With DFT (r2SCAN), we obtain for Au incorporated on the Cu sublattice (next to 8 Al and 4 Pt) in Pt₃Cu₂Al₃ (No. 99) (1 of 8 replaced) a lattice constant a of 3.947 Å, a lattice constant c of 7.442 Å, a mean distance from the doped site to its 12 nearest neighbours of 2.815 Å and a change in volume per atom of 1.454 %. With HISS, we obtain for the (100) surface of ScPd7As2 (I4/mmm) (8.0 Å film) a density of states within about 0.2 eV of the Fermi level of 0.318 states/eV per atom. With DFT (LDA), we obtain for Li₂CaI₄ (No. 12) a mean electronic relative permittivity of 3.468 and a long-wavelength refractive index (mean over directions) of 1.862. With hybrid DFT (HSE06), we obtain for a RhAl₆Ge₂(10-10) slab (No. 189) (17.5-Å-thick slab) (remark: doubtful: it includes the strain energy of another functional's geometry) a surface energy of 0.8 J/m2. Calculations on HfAu₅ (No. 65) with OFR2 yield a theoretical band gap of 0.0 eV. Calculations on Hf incorporated on the Ta sublattice (13-fold site) in Ta₃Mn (No. 123) (1 of 24 replaced) with DFT (r2SCAN) yield a lattice constant a of 3.126 Å, a lattice constant c of 6.651 Å, a mean distance from the doped site to its 13 nearest neighbours of 2.917 Å and a change in volume per atom of 0.561 %. Calculations on Mo2Ga2C (P63/mmc) with DFT (LDA) (remark: doubtful: it includes the strain energy of another functional's geometry) yield an energy of formation of -0.2 eV/atom. With hybrid DFT (HSE06), we obtain for Rh substituting for Mo (site 2 of 2) in beta′-MoO3 (P21/c) (1 in 8) (remark: doubtful: the cell isn't fully relaxed) a substitution energy of 7.9 eV. With hybrid DFT (HSE06), we obtain for a Zr₂Co₃Si₄(110) slab (No. 64) (9.6-Å-thick slab) (remark: doubtful: it includes the strain energy of another functional's geometry) a surface energy of 2.5 J/m2. With DFT (r2SCAN), we obtain for Ti₃Ni₁₃ (No. 187) (remark: doubtful) a shear modulus (Hill average) of 91.41 GPa, a Young's modulus (Hill average) of 239.5 GPa, an elastic constant C11 of 348.2 GPa, an elastic constant C12 of 154.3 GPa, an elastic constant C13 of 125.5 GPa and an elastic constant C33 of 383.5 GPa. With DFT-PBEsol, we obtain for the neutral Sn vacancy (site 1 of 2) in ScCoSn₄ (No. 69) (24-site supercell) a density of states within about 0.4 eV of the Fermi level of 0.608 states/eV per atom. Calculations on Ag incorporated on the Pt sublattice in CaPtP (No. 187) (25% Ag substitution) with DFT (r2SCAN) yield a lattice constant a of 4.094 Å, a lattice constant c of 4.184 Å, a mean distance from the doped site to its 3 nearest neighbours of 2.461 Å and a change in volume per atom of 1.505 %. With DFT (r2SCAN), we obtain for Sr incorporated on the Y sublattice in CaY₂O₄ (No. 63) (1 of 8 replaced) a net spin moment of the cell of 1 μB and a largest spin moment on one atom of 0.489 μB. Calculations on S incorporated on the O sublattice (site 2 of 3) in BaO₆Cl₂ (No. 43) (1 of 24 replaced) with DFT-PBEsol (remark: doubtful: the cell isn't fully relaxed) yield a substitution energy of 2.5 eV. Calculations on a Ti₃Mo₂Co(101) slab (No. 123) (11.6-Å-thick slab) with DFT (r2SCAN) yield a surface energy of 2.5 J/m2. With rVV10, we obtain for ordered TaWS₃.₅Se₀.₅ (No. 8) a volume of 20 Å³/atom.